Computed values

DFT (PBEsol) gives the solute element Mg at the (111)-oriented free surface of Cu (Fm3̄m, no. 225) (unreconstructed, with the B step (close-packed, with a triangular microfacet), on the vicinal (332) surface with terraces 11.7 Å wide, one Mg per 7.6 Å of step, with Mg in place of a step-edge Cu atom) (remark: converged only to about 0.04 eV) a work function change relative to the clean surface of -0.22 eV.

G0W0@ωB97X-D3(BJ)//ωB97X-D3(BJ) predicts that gaseous Bi(OH) (name: hydroxobismuth) (remark: not checked against measurements) has a negative of the energy of occupied level 1 relative to vacuum, counted from the highest, degenerate levels grouped of 8.0 eV, a negative of the energy of occupied level 2 relative to vacuum, counted from the highest, degenerate levels grouped of 8.3 eV, a negative of the energy of occupied level 3 relative to vacuum, counted from the highest, degenerate levels grouped of 11.1 eV, a negative of the energy of occupied level 4 relative to vacuum, counted from the highest, degenerate levels grouped of 11.3 eV, a negative of the energy of occupied level 5 relative to vacuum, counted from the highest, degenerate levels grouped of 11.8 eV and a negative of the energy of occupied level 6 relative to vacuum, counted from the highest, degenerate levels grouped of 14.7 eV.

PBEsol on r2SCAN+rVV10 geometries gives a perovskite-type SrTiO₃/SrHfO₃ superlattice with (110) interfaces (2 and 2 cation planes in turn, stress-free, space group Pc, pseudocubic axes a ≤ b) (remark: not checked against measurements) a site-averaged aa component of the Hf Born effective charge tensor of 6.26 e, a mean hafnium dynamical effective charge along the b axis of 6.26 e, a mean cc component of the Born effective charge tensor of Hf of 5.77 e, a site-averaged aa component of the O Born effective charge tensor of -2.93 e, a mean oxygen dynamical effective charge along the b axis of -2.93 e and a mean cc component of the Born effective charge tensor of O of -2.74 e.

harmonic transition-state theory on RPBE//rev-vdW-DF2 gives MoO₂F₂* → MoOF₂* + O* on Mo(110) precovered with 23.2 B/nm² (1.12 nm² cell) (remark: may be too fast, as any rise to the separated fragments isn't counted) a log10(k_1/s⁻¹), forward step, T = 200 °C of 6.3, a log10(k_1/s⁻¹), forward step, T = 300 °C of 7.4, a log10(k_1/s⁻¹), forward step, T = 400 °C of 8.2 and a common logarithm of the reaction probability per molecule striking the surface from the gas at 300 °C of -4.6.

r2SCAN meta-GGA predicts that an O atom (bonded to 1 In and 3 Zn; 2.59 Å from the defect) at an O vacancy with one H 2.2 Å away (charge -1; as H on metal; the missing O was bonded to 2 In and 1 Zn; the metals nearest to the vacant site are Zn at 1.7 Å, In at 1.7 Å, In at 1.9 Å, Zn at 3.1 Å and Zn at 3.5 Å) in non-crystalline In-Zn oxide of metal composition In:Zn = 1:1 (remark: not checked against measurements; a learned potential made the glass; it may ionize in a larger cell; metals trap two of the electrons, and in HSE06 such forms are almost never as stable as charge +1; without the cell's charged background, about 0.2 eV higher per unit of positive charge; with the core hole its sign may differ) has an initial-state ΔBE(O 1s) vs. the O mean in the defect-free film of -0.05 eV and an initial-state ΔBE(O 1s) vs. the same atom without the defect of -0.12 eV.

HSE06 on r2SCAN geometries predicts that hexagonal SiC (4H, P6₃mc) with 1.3×10²¹ Cd atoms/cm³ occupying 2.78% of the C positions (periodic array of neutral dopants, site beside 4 Si (hexagonal), at the undoped r2SCAN lattice, site symmetry 3m, no spin-orbit coupling) (remark: not checked against measurements; another form is close in energy, and other methods may prefer it) has a hole–dopant scattering potential (rms matrix element × cell volume) for states 0.79 Å⁻¹ apart and 0.27 eV from the band edge of 70 eV Å³.

r2SCAN+rVV10 on rescaled rev-vdW-DF2 geometries gives diffusion of subsurface F toward the stepped Ir(211) surface (the most weakly bound atom of an adsorbed layer of 5.5 F atoms/nm² (4 per cell), with the others left on the surface, from its most stable site up to 2.15 Å deep to that on the surface) (remark: not checked against measurements; a host atom moved far off its site; metastable, as a structure with a displaced host atom lies lower; the saddle leads to a state with a displaced host atom) an overall classical barrier height (ZPE excluded) of 0.06 eV.

RPBE predicts that a silicon dangling bond with two O back-bonds and one Si back-bond near the SiO₂/Si(110) interface (1.4 Å into the amorphous SiO2 from interface 1, total charge 0, reaction: Si-F + H2O → Si-OH + HF) (remark: one path at one site in one model; not checked against measurements) has an E_IS − [E(neutral passivated site) + E(H₂O, gas)] of 0.21 eV.

r2SCAN+rVV10 predicts that a top Sr atom (originally bonded to 7 F) carrying 1 HCOO (the surface has 1 F fewer) on (111) surface of SrF₂ (1.29 nm² cell) has a Sr Bader charge of 1.71 e, a total ligand charge from Bader analysis of -0.86 e, a distance the Sr atom is displaced outwards of 0.06 Å, a shortest Sr–surface bond length of 2.46 Å and a number of surface atoms still bonded to the Sr atom of 6.

r2SCAN molecular dynamics predicts that the recoil ejection of Zr from the surface of hydroxylated monoclinic ZrO2(-111), with 4.5 bridging OH per nm² (kick along the outward normal to the Zr atom, which has 6 Zr-O bonds to the surface and lies 2.05 Å below the highest atom, 1.33 nm² cell at 0 K, one trajectory after a recoil of 23.0 eV) (remark: may be off, as the trajectory didn't conserve energy well) has an ejection angle from the surface normal as the ZrO₂ clears the surface of 50 degrees, a lateral kinetic energy of ZrO₂ as it clears the surface of 1.30 eV, a KE_rot + KE_vib of ZrO₂ as it clears the surface of 1.90 eV, a total kinetic energy of the slab atoms at the moment the ZrO₂ comes clear of 4.56 eV and a maximum slab-atom displacement d_max as the ZrO₂ clears the surface of 3.04 Å.

transition-state theory on r2SCAN+rVV10 predicts that the reaction Ta-N + NH3 → Ta-NH2 + H-N of one molecule with one Ta-N bond in Ta₃N₅ with an amorphous structure (at one 2.06 Å bond picked as typical, with the attacked Ta bonded to 5 N, and the leaving N to 4 Ta at angles of 100°, 112° and 134° to the bond) (remark: not checked against measurements; a learned potential made the glass; other bonds change too; the search is unsure in glasses with a metal; the attacked bond doesn't fully break; no tunnelling or back reaction) has a log10(r/s⁻¹) for the per-bond rate r at 400 °C and an equilibrium gas pressure of 1 bar of -12.2 and a log10(r/s⁻¹) for the per-bond rate r at 900 °C and an equilibrium gas pressure of 1 bar of -5.0.

transition-state theory with Eckart tunneling on ωB97M-V//ωB97X-D3(BJ) predicts that the gas-phase silylation VCl4 + SiH2Cl2 → V(SiHCl2)Cl3 + HCl (remark: not checked against measurements; spin-contaminated) has a log₁₀ of the second-order rate constant (cm³ molecule⁻¹ s⁻¹) in the infinite-pressure limit at 100 °C of -36.3, a log₁₀ of the second-order rate constant (cm³ molecule⁻¹ s⁻¹) in the infinite-pressure limit at 200 °C of -31.6, a log₁₀ of the second-order rate constant (cm³ molecule⁻¹ s⁻¹) in the infinite-pressure limit at 300 °C of -28.5 and a log₁₀ of the second-order rate constant (cm³ molecule⁻¹ s⁻¹) in the infinite-pressure limit at 400 °C of -26.3.

rev-vdW-DF2 gives the reaction SiHCl3* → SiCl3* + H* on Si-terminated NiSi2(111) precovered with 7.8 CO per nm² (1.15 nm² cell) (remark: this method missed its lab check on clean surfaces' barriers; the layer has a lower arrangement that the search missed; counts from the reactant's rearranged layer; the top may be too high, as its layer is in a higher form than the reactant's; the layer is metastable; only an estimate, as no saddle converged) an E_TS relative to the gas-phase reactant of 1.31 eV.

r2SCAN ΔSCF on r2SCAN+rVV10 geometries gives a C atom (bonded to H and 2 C; one of 5 alike) of intact adsorbed aniline on clean Al(111) (coverage 0.91 per nm²) (remark: not checked against measurements) a core-level C 1s binding-energy shift (relative to C bonded to H and 2 C in gaseous aniline, a mean over 5 such atoms, after adding the adsorbate-free surface's work function) of -1.01 eV, an initial-state part of the C 1s shift (relative to C bonded to H and 2 C in gaseous aniline, a mean over 5 such atoms, after adding the adsorbate-free surface's work function) of 1.38 eV and a final-state (screening) part of the C 1s shift (relative to C bonded to H and 2 C in gaseous aniline, a mean over 5 such atoms, after adding the adsorbate-free surface's work function) of -2.39 eV.

LAK on r2SCAN geometries gives an O vacancy with one H 3.7 Å away (charge 0; as H on metal; the missing O was bonded to 2 In and 1 Ga; the metals nearest to the vacant site are In at 2.0 Å, Zn at 2.2 Å, Zn at 2.6 Å, Zn at 2.7 Å and Ga at 2.9 Å) in amorphous InGaZnO4 (cooled at 270 K/ps) (remark: not checked against measurements; a learned potential made the glass; it may ionize in a larger cell) a root-mean-square width of the entire electron spin resonance spectrum arising from indium, gallium and hydrogen hyperfine interactions of 634.1 mT, a square root of the second central moment of the full EPR spectrum due to In, Ga and H hyperfine interactions without the nucleus contributing most of 12.4 mT and a normalized participation ratio of the spin density (~170-atom cell) of 0.030.

r2SCAN+rVV10 gives wurtzite GaN co-doped with Zn (16.7% of cation sites) and Zr (16.7% of cation sites) ((0001) film at 0% biaxial strain, one quasi-random Ga32Zn8Zr8N48 cell, lowest unconstrained path found for polarization reversal in 48 formula units) a volume per cation site (TS) of 24.35 Å3, a c/a ratio at the transition state of 1.613 and a calculated bandgap energy (at the transition state) of 1.77 eV.